First-principles data

According to PBEsol on HSE06 geometries, B replacing Mg adjacent to a vacant O site in rock-salt magnesium oxide (charge 0, spin 1/2, about Cs symmetry, nucleus: O with 5 Mg at 1.98 to 2.06 Å, 2.75 Å from the atom with the most spin) has a Fermi contact hyperfine coupling a_iso of ¹⁷O of -15.2 MHz, an A_dip(¹⁷O) (A∥ = A_iso + 2A_dip) of -2.48 MHz, a nuclear quadrupole coupling constant of ¹⁷O of 1.16 MHz and a spin density integrated over the atom's Voronoi cell of 0.021 electrons. At the transition-state theory on HSE06-D3(BJ)//r2SCAN+rVV10 level, the reaction O-Al(iBu)2* + H2O → O-Al(iBu)(OH)* + isobutane (co-reactant's ligand exchange; following O-H* + Al(iBu)3 → O-Al(iBu)2* + isobutane; the grafted Al is bonded to one O and one OH of the surface) on α-cristobalite SiO2(101) slab with 4.9 single Si–OH groups per square nanometer of surface (cell area 1.63 nm²) (remark: r2SCAN+rVV10 missed its lab check on barriers) shows a base-10 log of the elementary-step rate constant, in s⁻¹, from the adsorbed initial state at 400 °C of 7.8. At the r2SCAN with HSE06 band edges level, the Cl interstitial in Zn4SeS3 (#215) (alloy with an ordered atomic arrangement) (remark: a lower state may be missing; the guest may have taken a host atom's site; a further charge may be stable) shows a q_max (stable charge states) of 1 e. According to r2SCAN + T-matrix, H replacing C in 4H-silicon carbide (4H, C k site, -1 charge state, off-center H) (remark: not checked against measurements; the defect's scattering is probably a little low; a charged defect's resonance can depend on the cell's size; rough, as a distortion around the defect is nearly unstable) has a first (lowest) phonon-scattering resonance frequency, from phase shifts, whether sharp or broad of 3.1 THz. According to LC-ωPBE-D3(BJ)/SMD//B3LYP-D4, the aqueous cleavage of the Si-O bond of Si(OH)2-O in the ring Si(OH)2O(SiH2O)2 (a cluster model of strained SiO2) by HF with H3PO4 (associative reaction path, 1 M etchant as a preformed complex, 3 added explicit waters) (remark: this method missed its lab check) has a ΔG(separated reactants → reactant complex) at 25 °C of 29.0 kJ mol⁻¹, a ΔG‡(TS1) vs. separated reactants (Si–F formation, 25 °C) of 52.1 kJ mol⁻¹, a ΔG of the adduct intermediate with respect to the separate reactants at 25 °C of 32.4 kJ mol⁻¹, a ΔG(TS2, Si–O cleavage + H transfer) vs. separated reactants at 25 °C of 41.1 kJ mol⁻¹ and a G_rel of the product complex (25 °C, reference: infinitely separated reactants) of -5.0 kJ mol⁻¹. According to rev-vdW-DF2, an ordered monolayer of the thiol C11H24OS (R-SH → RS* + ½ H2, R = 11-hydroxyundecyl) on bare (110) surface of RuAl (5.32 molecules per square nanometre, with 2 in the computational cell) (remark: r2SCAN+rVV10's magnetism here may be an artefact) has a number of gauche defects in the chains of 0 per cell, a mean molecule–substrate bond count of 2 per molecule and an average S(molecule)–Ru(surface) bond distance of 2.35 Å. According to DD-PBE0 on r2SCAN geometries, interstitial Ir in amorphous TiSi2O6 (mean of per-cell minimum-energy sites) (remark: not checked against measurements; a learned potential made the glass) has a (+3/+2) level relative to the valence band maximum of 2.65 eV, a (+2/+1) level relative to the valence band maximum of 3.43 eV, a (+1/0) level relative to the valence band maximum of 4.40 eV and a (0/-1) level relative to the valence band maximum of 5.10 eV. According to r2SCAN with semicore states, an O atom (bonded to 2 In and 1 Zn at 1.89 to 2.13 Å) in a-InGaZnO (In:Ga:Zn = 1:1:2) (pristine structure from quench run 8) (remark: such values missed their lab check; a learned potential made the glass) has a ¹⁷O QCC (C_Q) of 3.86 MHz.